Relaxed structures from a DFT study of Mn on Zr's site in HfZrO4 (P21)

They can include metastable forms and reference structures, such as a clean host or a free molecule. Learned potentials proposed many of the starting structures, and made any amorphous part.

A periodic cell (Hf16MnO64Zr15, charge -1, net moment 4 μB), relaxed in HSE06 with forces of up to 0.12 eV/Å left:
96
Lattice="-0.0046 0 10.5321 10.0993 0 5.2652 -0.0023 10.1551 5.266" pbc="T T T"
O 2.215 0.482 1.91
Mn 1.327 2.368 2.361
O 2.782 3.167 3.315
O 0.279 1.384 3.818
O 0.179 6.405 3.846
O 5.265 1.267 3.856
O 0.037 3.949 4.174
O 2.912 0.676 4.574
O 7.944 0.728 4.581
O 2.857 5.777 4.556
Hf 3.825 2.516 5.075
Hf 1.185 0.045 5.419
Hf 6.242 0.004 5.44
Hf 1.15 5.097 5.437
O 7.188 3.252 5.947
O 2.152 8.259 5.918
O 2.172 3.275 5.979
O 4.859 1.267 6.474
O 10.021 1.34 6.505
O 4.855 6.339 6.462
O 4.843 3.809 6.692
O 2.176 0.73 7.191
O 7.256 0.741 7.182
O 2.148 5.787 7.218
O 7.207 5.782 7.183
Zr 1.174 2.565 7.744
Zr 6.22 2.553 7.726
Zr 1.188 7.644 7.716
Zr 6.249 7.592 7.732
Zr 3.873 0.002 8.056
Zr 8.985 0.09 8.059
Zr 3.839 5.078 8.081
Zr 8.944 5.064 8.065
Zr 3.902 10.118 8.07
O 2.864 3.25 8.644
O 7.89 3.262 8.605
O 2.907 8.258 8.595
O 7.924 8.369 8.593
O 0.178 1.299 9.126
O 5.239 1.269 9.123
O 5.206 6.341 9.109
O 0.174 6.381 9.126
O 0.189 3.83 9.319
O 5.221 3.806 9.339
O 0.203 8.944 9.3
O 5.247 8.87 9.338
O 2.874 0.724 9.819
O 7.959 0.733 9.82
O 7.863 5.876 9.811
O 2.853 5.761 9.867
Hf 8.916 7.639 10.346
Hf 3.862 2.53 10.38
Hf 8.938 2.578 10.354
Hf 3.86 7.594 10.373
Hf 6.225 5.083 10.694
Hf 1.132 5.058 10.754
O 7.242 3.294 11.247
O 7.231 8.348 11.238
O 2.185 8.369 11.225
O 2.139 3.187 11.314
O 4.872 1.26 11.737
O 9.92 1.304 11.735
O 4.853 6.335 11.739
O 9.889 6.374 11.743
O 9.905 8.925 11.922
O 4.85 3.793 11.951
O 9.916 3.829 11.998
O 4.88 8.883 11.956
O 7.233 0.744 12.448
O 2.151 5.812 12.464
O 7.215 5.798 12.458
Zr 6.23 2.549 13.004
Zr 6.248 7.619 13.008
Zr 1.166 7.654 12.987
Zr 8.922 0.033 13.332
Zr 3.811 5.041 13.322
Zr 8.914 5.105 13.342
O 7.902 3.287 13.902
O 2.882 8.336 13.857
O 7.938 8.367 13.861
O 5.203 6.333 14.363
O 5.162 3.801 14.588
O 0.187 8.92 14.563
O 5.243 8.883 14.592
O 7.886 5.847 15.09
Hf 3.871 7.592 15.611
Hf 8.928 7.654 15.607
Hf 8.941 2.575 15.664
Hf 6.21 5.064 15.964
Hf 1.194 10.15 15.965
Hf 6.248 10.153 15.959
O 7.247 8.36 16.504
O 9.915 6.407 17.006
O 9.795 3.891 17.131
O 4.884 8.868 17.204
O 9.918 8.933 17.189

A periodic cell (Hf16MnO64Zr15, charge -2, net moment 5 μB), relaxed in HSE06 with forces of up to 0.16 eV/Å left:
96
Lattice="-0.0046 0 10.5321 10.0993 0 5.2652 -0.0023 10.1551 5.266" pbc="T T T"
O 2.186 0.558 1.908
Mn 1.261 2.477 2.466
O 2.933 3.296 3.381
O 0.187 6.382 3.838
O 0.163 1.27 3.912
O 5.238 1.277 3.854
O 0.076 3.897 4.145
O 7.895 0.732 4.548
O 2.88 0.715 4.57
O 2.86 5.813 4.569
Hf 3.854 2.55 5.063
Hf 1.154 0.044 5.414
Hf 6.224 0.007 5.44
Hf 1.163 5.073 5.423
O 2.163 8.287 5.938
O 2.174 3.264 5.975
O 7.214 3.251 5.965
O 9.859 1.22 6.453
O 4.851 1.27 6.478
O 4.862 6.35 6.467
O 4.861 3.818 6.676
O 2.156 0.718 7.191
O 7.21 0.711 7.195
O 2.162 5.781 7.202
O 7.223 5.788 7.194
Zr 6.221 2.538 7.727
Zr 1.181 2.557 7.746
Zr 1.185 7.62 7.724
Zr 6.239 7.611 7.731
Zr 3.857 0.017 8.062
Zr 8.954 0.05 8.062
Zr 8.955 5.049 8.052
Zr 3.856 5.083 8.067
Zr 3.854 10.153 8.063
O 2.898 3.247 8.584
O 7.896 3.252 8.605
O 2.893 8.297 8.593
O 7.924 8.348 8.596
O 0.177 1.29 9.134
O 5.227 1.268 9.117
O 5.223 6.349 9.102
O 0.167 6.359 9.111
O 0.21 3.82 9.311
O 5.232 3.817 9.331
O 0.195 8.892 9.311
O 5.238 8.882 9.332
O 2.849 0.747 9.819
O 7.891 0.73 9.82
O 2.855 5.815 9.82
O 7.893 5.844 9.817
Hf 8.938 2.544 10.349
Hf 3.857 2.553 10.379
Hf 3.861 7.609 10.365
Hf 8.92 7.619 10.352
Hf 1.167 0.008 10.731
Hf 6.219 0.002 10.697
Hf 1.177 5.051 10.743
Hf 6.237 5.079 10.698
O 2.245 3.346 11.211
O 7.253 3.284 11.249
O 7.233 8.348 11.231
O 2.182 8.371 11.223
O 4.859 1.277 11.741
O 9.904 6.344 11.728
O 4.88 6.353 11.715
O 9.893 1.294 11.773
O 9.91 8.868 11.945
O 4.902 3.814 11.955
O 9.927 3.816 11.98
O 4.865 8.888 11.954
O 7.213 0.716 12.451
O 7.229 5.8 12.461
O 2.184 5.856 12.454
Zr 6.245 2.551 13.011
Zr 6.233 7.618 12.999
Zr 1.17 7.655 12.982
Zr 8.912 0.031 13.345
Zr 3.826 5.034 13.337
Zr 8.924 5.082 13.332
O 7.941 3.258 13.884
O 7.925 8.339 13.868
O 2.872 8.352 13.867
O 5.216 6.346 14.373
O 5.277 3.812 14.593
O 0.173 8.91 14.579
O 5.231 8.89 14.587
O 7.905 5.816 15.095
Hf 3.864 7.607 15.614
Hf 8.923 7.626 15.614
Hf 8.953 2.557 15.672
Hf 6.229 5.073 15.973
O 7.23 8.342 16.496
O 9.918 6.389 17.009
O 9.838 3.859 17.137
O 4.865 8.881 17.208
O 9.903 8.92 17.192

A periodic cell (Hf16MnO64Zr15, charge -3, net moment 4 μB), relaxed in HSE06:
96
Lattice="-0.0046 0 10.5321 10.0993 0 5.2652 -0.0023 10.1551 5.266" pbc="T T T"
O 2.165 0.544 1.896
Mn 1.292 2.444 2.458
Zr 3.889 0.05 2.814
O 2.788 3.477 3.462
O 0.18 6.367 3.807
O 0.164 1.275 3.915
O 5.385 1.229 3.954
O 0.037 3.895 4.164
O 2.866 0.727 4.592
O 7.948 0.69 4.578
O 2.851 5.895 4.572
Hf 3.842 2.51 4.989
Hf 1.144 0.039 5.421
Hf 1.199 5.042 5.401
O 2.166 8.295 5.936
O 7.213 3.245 5.959
O 2.192 3.26 5.996
O 9.856 1.222 6.465
O 4.837 1.276 6.5
O 4.862 6.356 6.458
O 4.873 3.827 6.676
O 2.147 0.713 7.2
O 7.216 0.714 7.203
O 2.166 5.775 7.197
O 7.222 5.786 7.183
Zr 1.187 2.548 7.747
Zr 6.204 2.538 7.721
Zr 1.198 7.616 7.715
Zr 6.228 7.616 7.728
Zr 8.944 5.038 8.049
Zr 3.864 0.032 8.055
Zr 8.967 0.047 8.06
Zr 3.859 5.074 8.057
O 2.898 3.246 8.597
O 7.881 3.248 8.606
O 2.867 8.295 8.609
O 7.925 8.338 8.59
O 0.191 1.288 9.137
O 5.232 1.274 9.118
O 5.217 6.338 9.088
O 0.157 6.351 9.09
O 0.209 3.815 9.313
O 5.227 3.815 9.338
O 0.19 8.89 9.314
O 5.245 8.859 9.335
O 2.859 0.748 9.822
O 7.899 0.731 9.815
O 2.848 5.808 9.813
O 7.877 5.841 9.81
Hf 3.852 7.612 10.347
Hf 8.931 7.602 10.344
Hf 8.919 2.541 10.365
Hf 3.859 2.554 10.388
Hf 1.173 0.006 10.739
Hf 1.173 5.046 10.739
Hf 6.226 5.08 10.701
Hf 6.229 10.153 10.723
O 2.237 3.34 11.222
O 7.247 8.326 11.234
O 2.186 8.383 11.226
O 7.24 3.295 11.259
O 4.9 1.281 11.719
O 9.92 6.32 11.695
O 4.888 6.368 11.704
O 9.892 1.291 11.775
O 9.906 8.856 11.942
O 4.859 3.826 11.958
O 9.933 3.8 11.988
O 4.869 8.894 11.95
O 2.187 5.883 12.431
O 7.229 0.708 12.453
O 7.231 5.799 12.463
Zr 6.192 2.538 13.013
Zr 6.234 7.622 12.988
Zr 1.171 7.659 12.982
Zr 8.919 5.059 13.324
Zr 8.913 0.026 13.355
Zr 3.812 5.076 13.351
O 7.929 3.25 13.891
O 7.922 8.341 13.865
O 2.877 8.369 13.86
O 5.226 6.355 14.378
O 5.249 3.81 14.57
O 0.18 8.895 14.579
O 5.244 8.903 14.57
O 7.903 5.809 15.091
Hf 3.877 7.644 15.62
Hf 8.925 7.618 15.605
Hf 8.95 2.546 15.663
Hf 6.219 5.064 15.968
Hf 6.229 10.153 15.96
O 7.239 8.335 16.491
O 9.922 6.386 16.99
O 9.831 3.857 17.136
O 4.881 8.888 17.188
O 9.903 8.915 17.195

A periodic cell (Hf16MnO64Zr15, charge +1, net moment 2 μB), relaxed in HSE06 with forces of up to 0.18 eV/Å left:
96
Lattice="-0.0046 0 10.5321 10.0993 0 5.2652 -0.0023 10.1551 5.266" pbc="T T T"
O 2.164 0.742 1.933
Mn 1.142 2.305 2.173
O 2.502 3.186 3.21
O 0.21 1.442 3.656
O 5.237 1.27 3.844
O 0.177 6.397 3.858
O 2.894 0.713 4.548
O 7.927 0.747 4.548
O 2.841 5.814 4.534
Hf 3.882 2.466 5.172
Hf 1.222 0.002 5.42
Hf 1.154 5.113 5.464
O 2.201 3.299 5.898
O 7.244 3.306 5.988
O 2.211 8.373 5.99
O 10.02 1.309 6.407
O 4.892 1.255 6.474
O 4.859 6.334 6.47
O 4.862 3.787 6.722
O 2.225 0.767 7.163
O 7.276 0.774 7.156
O 2.173 5.83 7.214
O 7.217 5.794 7.188
Zr 1.182 2.532 7.736
Zr 1.165 7.635 7.747
Zr 6.256 7.588 7.747
Zr 6.236 2.555 7.761
Zr 8.94 0.047 8.055
Zr 3.846 5.082 8.088
Zr 8.945 5.056 8.115
Zr 3.888 10.128 8.071
O 2.833 3.28 8.646
O 7.87 3.297 8.64
O 2.867 8.337 8.623
O 7.912 8.389 8.619
O 0.162 1.282 9.052
O 5.235 1.268 9.117
O 5.198 6.349 9.122
O 0.179 6.373 9.139
O 5.228 8.883 9.342
O 0.194 8.952 9.323
O 0.12 3.826 9.418
O 5.212 3.811 9.361
O 10.095 3.97 9.534
O 2.871 0.724 9.809
O 7.939 0.746 9.802
O 7.854 5.895 9.812
O 2.844 5.783 9.866
Hf 3.885 2.511 10.362
Hf 8.912 2.569 10.372
Hf 3.864 7.605 10.373
Hf 8.924 7.635 10.357
Hf 6.233 5.09 10.701
Hf 6.25 10.135 10.698
Hf 1.167 5.035 10.763
O 2.13 3.125 11.284
O 7.226 3.314 11.264
O 2.208 8.387 11.256
O 7.258 8.377 11.262
O 4.866 1.253 11.736
O 9.958 1.271 11.657
O 4.861 6.349 11.759
O 9.89 6.377 11.76
O 9.931 8.925 11.933
O 4.786 3.788 11.987
O 4.895 8.88 11.965
O 9.941 3.809 12.07
O 7.249 0.782 12.432
O 2.189 5.834 12.447
O 7.217 5.812 12.463
Zr 6.206 2.551 12.996
Zr 1.181 7.621 13.003
Zr 6.269 7.629 13.018
Zr 8.916 0.002 13.29
Zr 3.877 5.166 13.318
Zr 3.88 10.133 13.329
Zr 8.908 5.101 13.365
O 7.843 3.311 13.922
O 2.871 8.345 13.888
O 7.943 8.374 13.889
O 5.23 6.355 14.385
O 5.046 3.803 14.605
O 0.187 8.907 14.572
O 5.24 8.886 14.61
O 7.877 5.856 15.099
Hf 8.873 2.537 15.615
Hf 3.882 7.608 15.643
Hf 8.933 7.627 15.635
Hf 1.206 10.116 15.912
Hf 6.212 5.069 15.983
Hf 6.255 10.145 15.969
O 7.266 8.379 16.531
O 9.901 6.305 17.013
O 4.89 8.87 17.228
O 9.932 8.875 17.207
O 10.021 3.726 17.381

A periodic cell (Hf16MnO64Zr15, charge +3), relaxed in DD-RSH-CAM with forces of up to 0.19 eV/Å left:
96
Lattice="-0.0046 0 10.5321 10.0993 0 5.2652 -0.0023 10.1551 5.266" pbc="T T T"
O 2.149 0.991 1.846
Mn 1.249 2.405 2.282
O 2.288 3.149 3.147
O 0.262 1.642 3.351
O 5.207 1.25 3.84
O 0.164 6.368 3.876
O 2.824 0.785 4.467
O 2.812 5.85 4.513
Hf 3.9 2.421 5.247
Hf 1.167 5.092 5.494
O 2.236 3.323 5.927
O 7.312 3.316 6.02
O 2.288 8.529 6.069
O 9.927 1.251 6.286
O 4.917 1.223 6.485
O 4.891 6.311 6.45
O 4.906 3.761 6.736
O 2.311 0.768 7.128
O 7.272 0.774 7.109
O 7.232 5.79 7.171
O 2.23 5.909 7.181
Zr 1.218 2.474 7.702
Zr 1.186 7.647 7.74
Zr 6.28 7.551 7.733
Zr 6.258 2.536 7.769
Zr 8.894 0.005 7.964
Zr 3.86 5.067 8.066
Zr 3.93 10.089 8.075
Zr 8.906 5.056 8.191
O 7.89 3.288 8.648
O 7.91 8.358 8.628
O 2.796 3.327 8.651
O 2.834 8.412 8.683
O 0.097 1.247 8.928
O 5.241 1.252 9.117
O 5.195 6.342 9.107
O 0.192 6.4 9.136
O 5.208 8.884 9.33
O 0.196 9.051 9.306
O 5.205 3.797 9.358
O 0.008 3.833 9.524
O 7.977 0.784 9.723
O 9.998 3.98 9.66
O 2.83 0.758 9.754
O 2.845 5.812 9.833
O 7.832 5.897 9.787
Hf 3.876 2.485 10.339
Hf 3.893 7.575 10.364
Hf 8.933 7.613 10.377
Hf 8.828 2.573 10.467
Hf 1.204 5.032 10.707
Hf 6.209 5.087 10.699
Hf 6.243 10.095 10.695
Hf 1.329 10.025 10.754
O 2.073 3.095 11.18
O 7.186 3.345 11.282
O 2.265 8.311 11.321
O 7.286 8.388 11.278
O 10.055 1.231 11.505
O 4.858 1.22 11.726
O 4.873 6.337 11.759
O 9.913 6.357 11.769
O 9.961 8.896 11.928
O 4.751 3.779 11.992
O 4.922 8.854 11.979
O 9.95 3.767 12.16
O 7.31 0.865 12.344
O 0.174 3.632 12.319
O 2.204 5.75 12.448
O 7.238 5.83 12.438
Zr 6.154 2.537 12.995
Zr 6.296 7.604 13.031
Zr 1.21 7.531 13.053
Zr 3.924 5.2 13.324
Zr 8.897 5.092 13.393
Zr 3.912 10.091 13.358
O 7.733 3.362 13.924
O 2.859 8.342 13.927
O 7.948 8.398 13.893
O 5.238 6.352 14.385
O 4.948 3.784 14.618
O 0.172 8.879 14.581
O 5.24 8.87 14.641
O 7.844 0.7 14.963
O 7.854 5.92 15.077
Hf 8.793 2.419 15.518
Hf 8.964 7.616 15.637
Hf 3.872 7.606 15.674
Hf 1.149 10.144 15.847
Hf 6.242 5.044 15.975
Hf 6.291 10.142 15.95
O 7.355 8.449 16.567
O 9.905 6.205 17.017
O 10.001 8.796 17.229
O 4.952 8.854 17.251
Zr 8.876 10.067 18.485

A periodic cell (Hf16MnO64Zr15, charge +2, net moment 1 μB), relaxed in DD-RSH-CAM with forces of up to 0.17 eV/Å left:
96
Lattice="-0.0046 0 10.5321 10.0993 0 5.2652 -0.0023 10.1551 5.266" pbc="T T T"
O 2.202 0.781 1.891
Mn 1.198 2.355 2.017
O 2.566 3.211 3.174
O 0.314 1.555 3.521
O 5.213 1.253 3.827
O 0.16 6.315 3.86
O -0.001 3.827 4.267
O 2.872 0.725 4.542
O 7.901 0.765 4.52
O 2.814 5.811 4.519
Hf 3.881 2.45 5.185
Hf 1.146 5.068 5.463
O 2.217 3.307 5.922
O 7.294 3.329 6.018
O 2.244 8.385 6.022
O 10.085 1.329 6.301
O 4.914 1.246 6.463
O 4.884 6.325 6.456
O 4.891 3.784 6.724
O 7.292 0.793 7.133
O 2.272 0.774 7.176
O 2.183 5.839 7.188
O 7.238 5.802 7.184
Zr 1.191 2.52 7.724
Zr 1.187 7.63 7.737
Zr 6.243 2.553 7.753
Zr 6.259 7.572 7.753
Zr 8.927 5.001 8.107
Zr 3.841 5.062 8.071
Zr 3.876 10.12 8.067
O 2.843 3.281 8.623
O 7.851 3.288 8.681
O 2.841 8.363 8.654
O 7.887 8.399 8.655
O 0.139 1.259 8.986
O 5.251 1.255 9.105
O 5.189 6.34 9.111
O 0.17 6.415 9.136
O 0.175 9.051 9.344
O 0.112 3.838 9.4
O 5.21 3.804 9.36
O 5.216 8.872 9.353
O 2.877 0.732 9.794
O 7.965 0.76 9.781
O 2.837 5.799 9.835
O 7.848 5.875 9.802
Hf 3.902 2.496 10.344
Hf 3.872 7.582 10.363
Hf 8.91 7.599 10.368
Hf 8.821 2.562 10.48
Hf 1.164 5.056 10.732
Hf 6.213 5.092 10.696
Hf 6.249 10.119 10.685
Hf 1.294 10.078 10.776
O 2.15 3.163 11.201
O 7.197 3.351 11.302
O 2.237 8.344 11.308
O 7.291 8.404 11.3
O 10.012 1.256 11.602
O 4.896 1.247 11.723
O 4.869 6.344 11.752
O 9.904 6.362 11.757
O 4.781 3.782 11.997
O 4.914 8.869 11.98
O 9.955 8.923 11.956
O 9.921 3.798 12.074
O 7.309 0.848 12.392
O 2.199 5.816 12.431
O 7.23 5.844 12.446
Zr 6.182 2.548 13.02
Zr 1.189 7.561 13.05
Zr 6.247 7.603 13.022
Zr 3.868 5.149 13.317
Zr 3.903 10.115 13.345
Zr 8.844 10.102 13.3
Zr 8.899 5.115 13.369
O 7.811 3.356 13.931
O 2.853 8.357 13.922
O 7.918 8.388 13.914
O 5.21 6.342 14.374
O 5.052 3.788 14.619
O 0.172 8.855 14.602
O 5.242 8.869 14.631
O 7.867 5.898 15.087
Hf 8.869 2.527 15.576
Hf 3.886 7.586 15.65
Hf 8.947 7.631 15.665
Hf 1.229 10.084 15.886
Hf 6.23 5.055 15.979
Hf 6.264 10.139 15.979
O 7.31 8.421 16.57
O 9.909 6.302 17.007
O 4.919 8.866 17.246
O 9.975 8.847 17.257
O 10.063 3.74 17.366
Zr 8.901 10.125 18.551

A periodic cell (Hf16MnO64Zr15, charge +1, net moment 4 μB), relaxed in DD-RSH-CAM with forces of up to 0.20 eV/Å left:
96
Lattice="-0.0046 0 10.5321 10.0993 0 5.2652 -0.0023 10.1551 5.266" pbc="T T T"
O 2.175 0.752 1.912
Mn 1.126 2.274 2.14
O 2.525 3.201 3.213
O 0.189 1.436 3.615
O 5.225 1.261 3.819
O 0.164 6.391 3.834
O 2.886 0.724 4.538
O 7.91 0.759 4.525
O 2.836 5.823 4.52
Hf 3.888 2.455 5.162
Hf 1.164 5.095 5.457
O 2.221 3.303 5.904
O 7.258 3.312 5.993
O 2.233 8.381 6.003
O 10.034 1.297 6.37
O 4.91 1.248 6.452
O 4.879 6.327 6.45
O 4.88 3.781 6.733
O 2.247 0.776 7.148
O 7.297 0.785 7.138
O 2.197 5.845 7.196
O 7.237 5.808 7.173
Zr 1.19 2.517 7.734
Zr 1.172 7.621 7.746
Zr 6.262 7.574 7.748
Zr 6.242 2.539 7.755
Zr 8.936 0.029 8.05
Zr 8.945 5.039 8.104
Zr 3.846 5.067 8.081
Zr 3.884 10.118 8.069
O 7.854 3.308 8.644
O 2.849 8.352 8.636
O 7.894 8.405 8.631
O 2.821 3.29 8.655
O 0.149 1.271 9.026
O 5.225 1.256 9.095
O 5.184 6.339 9.1
O 0.163 6.369 9.115
O 0.181 8.945 9.335
O 0.119 3.817 9.426
O 5.202 3.8 9.37
O 5.208 8.879 9.357
O 10.076 3.97 9.542
O 2.856 0.741 9.791
O 7.928 0.752 9.784
O 7.842 5.903 9.791
O 2.83 5.79 9.85
Hf 3.887 2.493 10.357
Hf 8.909 2.553 10.361
Hf 3.861 7.587 10.371
Hf 8.918 7.616 10.355
Hf 6.237 5.074 10.697
Hf 1.234 10.138 10.684
Hf 6.258 10.12 10.691
Hf 1.168 5.025 10.76
O 2.15 3.132 11.319
O 7.25 3.323 11.271
O 2.227 8.391 11.269
O 7.274 8.387 11.273
O 9.98 1.266 11.63
O 4.882 1.246 11.717
O 4.875 6.336 11.744
O 9.911 6.369 11.738
O 9.95 8.916 11.947
O 4.815 3.785 11.995
O 4.912 8.871 11.984
O 9.968 3.806 12.079
O 7.269 0.794 12.414
O 2.21 5.843 12.433
O 7.241 5.827 12.445
Zr 6.215 2.537 12.993
Zr 1.185 7.609 13.006
Zr 6.275 7.615 13.018
Zr 3.879 5.153 13.315
Zr 3.88 10.122 13.323
Zr 8.911 5.09 13.353
O 7.838 3.325 13.922
O 2.85 8.367 13.905
O 7.925 8.386 13.899
O 5.217 6.351 14.363
O 5.057 3.8 14.615
O 0.17 8.894 14.582
O 5.228 8.877 14.625
O 7.865 5.867 15.078
Hf 8.868 2.528 15.603
Hf 3.881 7.593 15.643
Hf 8.931 7.614 15.634
Hf 1.216 10.088 15.899
Hf 6.222 5.056 15.978
Hf 6.261 10.129 15.968
O 7.284 8.389 16.542
O 9.922 6.301 16.996
O 4.911 8.864 17.249
O 9.949 8.868 17.222
O 10.017 3.716 17.372
Zr 8.91 10.143 18.549

A periodic cell (Hf16MnO64Zr15, net moment 3 μB), relaxed in DD-RSH-CAM with forces of up to 0.25 eV/Å left:
96
Lattice="-0.0046 0 10.5321 10.0993 0 5.2652 -0.0023 10.1551 5.266" pbc="T T T"
O 2.22 0.791 1.915
Mn 1.282 2.366 2.225
O 2.653 3.194 3.277
O 0.244 1.418 3.706
O 5.226 1.245 3.807
O 0.151 6.396 3.826
O 2.876 0.702 4.542
O 7.906 0.765 4.543
O 2.817 5.822 4.539
Hf 3.794 2.486 5.076
Hf 1.201 0.005 5.418
Hf 1.156 5.08 5.465
O 2.204 3.312 6.003
O 7.283 3.339 6.006
O 2.231 8.404 6.006
O 4.882 1.267 6.43
O 10.048 1.321 6.433
O 4.872 6.339 6.446
O 4.88 3.808 6.719
O 7.294 0.794 7.139
O 2.215 0.766 7.162
O 7.228 5.814 7.175
O 2.19 5.854 7.2
Zr 6.224 2.546 7.73
Zr 1.174 7.625 7.741
Zr 6.258 7.573 7.75
Zr 1.192 2.529 7.757
Zr 8.961 0.063 8.057
Zr 8.934 5.037 8.105
Zr 3.84 5.067 8.076
Zr 3.899 10.112 8.068
O 7.85 3.29 8.64
O 2.849 8.349 8.627
O 7.891 8.409 8.627
O 2.825 3.298 8.673
O 0.153 1.276 9.074
O 5.222 1.257 9.082
O 5.174 6.338 9.091
O 0.152 6.366 9.11
O 0.173 8.941 9.331
O 0.108 3.819 9.444
O 5.206 3.8 9.356
O 5.207 8.87 9.365
O 10.044 3.984 9.57
O 2.851 0.749 9.794
O 7.937 0.747 9.79
O 7.827 5.915 9.792
O 2.819 5.798 9.851
Hf 3.895 2.498 10.361
Hf 8.907 2.553 10.376
Hf 3.849 7.583 10.377
Hf 8.906 7.621 10.358
Hf 6.224 5.075 10.699
Hf 6.234 10.136 10.701
Hf 1.158 5.035 10.768
O 2.167 3.171 11.283
O 7.253 3.326 11.277
O 2.208 8.391 11.259
O 7.256 8.385 11.269
O 4.898 1.239 11.704
O 9.954 1.275 11.68
O 4.868 6.329 11.725
O 9.91 6.37 11.733
O 4.847 3.781 11.97
O 4.899 8.876 11.986
O 9.946 8.926 11.956
O 9.955 3.809 12.102
O 7.27 0.782 12.415
O 7.237 5.825 12.444
O 2.192 5.851 12.44
Zr 6.223 2.532 12.997
Zr 1.172 7.62 13.002
Zr 6.25 7.598 13.018
Zr 8.914 0 13.306
Zr 3.803 5.037 13.323
Zr 3.864 10.134 13.314
Zr 8.894 5.08 13.361
O 7.845 3.311 13.929
O 2.837 8.372 13.897
O 7.908 8.395 13.889
O 5.178 6.32 14.349
O 5.101 3.781 14.614
O 0.163 8.906 14.598
O 5.215 8.868 14.623
O 7.848 5.882 15.071
Hf 8.889 2.516 15.646
Hf 3.862 7.587 15.624
Hf 8.919 7.623 15.619
Hf 1.198 10.125 15.924
Hf 6.205 5.062 15.969
Hf 6.261 10.123 15.957
O 7.273 8.382 16.535
O 9.903 6.323 16.986
O 4.912 8.867 17.248
O 9.934 8.884 17.222
O 10.067 3.773 17.415

A periodic cell (Hf16MnO64Zr15, charge -1, net moment 4 μB), relaxed in DD-RSH-CAM with forces of up to 0.18 eV/Å left:
96
Lattice="-0.0046 0 10.5321 10.0993 0 5.2652 -0.0023 10.1551 5.266" pbc="T T T"
O 2.244 0.517 1.892
Mn 1.322 2.364 2.356
O 2.756 3.187 3.333
O 5.247 1.258 3.832
O 0.263 1.379 3.796
O 0.16 6.395 3.823
O 0.011 3.953 4.198
O 2.837 5.796 4.54
O 2.893 0.694 4.557
O 7.925 0.751 4.564
Hf 3.819 2.504 5.075
Hf 1.189 0.03 5.42
Hf 1.157 5.082 5.439
O 2.172 8.278 5.936
O 2.191 3.295 5.998
O 7.206 3.272 5.965
O 4.874 6.333 6.441
O 4.879 1.26 6.452
O 10.041 1.33 6.483
O 4.863 3.804 6.717
O 2.2 0.755 7.175
O 7.281 0.765 7.165
O 2.173 5.81 7.203
O 7.228 5.807 7.165
Zr 1.178 2.55 7.747
Zr 6.223 2.538 7.728
Zr 1.191 7.627 7.718
Zr 6.253 7.579 7.735
Zr 8.984 0.076 8.058
Zr 3.837 5.062 8.081
Zr 8.936 5.052 8.06
Zr 3.901 10.104 8.067
O 7.864 3.288 8.622
O 2.883 8.285 8.609
O 7.901 8.392 8.611
O 2.842 3.272 8.658
O 0.161 1.291 9.104
O 5.223 1.26 9.098
O 5.189 6.334 9.085
O 0.154 6.372 9.101
O 0.169 3.821 9.34
O 0.186 8.936 9.321
O 5.203 3.799 9.361
O 5.227 8.862 9.361
O 2.855 0.744 9.801
O 7.941 0.752 9.802
O 7.841 5.897 9.795
O 2.835 5.781 9.85
Hf 8.912 7.624 10.348
Hf 3.859 2.517 10.38
Hf 8.931 2.563 10.356
Hf 3.854 7.58 10.372
Hf 6.228 5.069 10.694
Hf 6.245 10.146 10.703
Hf 1.139 5.039 10.753
O 2.204 8.388 11.243
O 2.159 3.204 11.325
O 7.26 3.314 11.265
O 7.25 8.368 11.254
O 4.893 1.253 11.714
O 9.939 1.297 11.716
O 4.87 6.326 11.718
O 9.908 6.365 11.722
O 9.925 8.916 11.946
O 4.867 3.784 11.974
O 9.934 3.82 12.022
O 4.897 8.875 11.98
O 7.257 0.767 12.432
O 2.175 5.831 12.45
O 7.238 5.822 12.443
Zr 6.233 2.534 13.006
Zr 1.168 7.638 12.988
Zr 6.252 7.606 13.011
Zr 8.919 0.018 13.332
Zr 3.805 5.017 13.326
Zr 8.909 5.089 13.339
Zr 3.869 10.144 13.32
O 7.879 3.31 13.92
O 2.858 8.36 13.873
O 7.916 8.392 13.877
O 5.183 6.324 14.338
O 5.147 3.795 14.611
O 0.168 8.91 14.585
O 5.224 8.876 14.613
O 7.867 5.867 15.071
Hf 3.867 7.578 15.61
Hf 8.924 7.64 15.606
Hf 8.939 2.563 15.67
Hf 6.215 5.052 15.961
Hf 1.202 10.135 15.966
Hf 6.253 10.139 15.956
O 7.267 8.38 16.521
O 9.936 6.399 16.981
O 9.811 3.884 17.156
O 4.903 8.86 17.228
O 9.934 8.923 17.213
